| Formula | Space group | Functional | MFP above which phonons contribute half of κ_L at 300 K from the Boltzmann transport equation with r²SCAN+U [nm] | Four-phonon contribution to the total scattering rate of heat-carrying phonons at 300 K (BTE, r2SCAN+U) [%] |
|---|---|---|---|---|
| Dy2NiMnO6 | P21/c | r2SCAN+U | 73.5 | 5.0 |